Computed values

At the r2SCAN meta-GGA level, HgF$_2$·H$_2$O (space group P2$_1$/c) shows a mean atomic volume of 11 Å^3/atom. According to r2SCAN meta-GGA, Sc$_3$Hf$_2$Ga$_3$ (space group P6$_3$/mcm) has an enthalpy of formation of -0.5 eV per atom. According to r2SCAN+U+rVV10, the (001) facet of Ni$_4$(NO$_2$)(NO$_3$)$_7$ (space group P1) has a surface energy γ of 0.5 J/m^2. According to HSEsol, Mg$_3$Se$_2$S (space group Cc) has a calculated electronic band gap of 3.7 eV.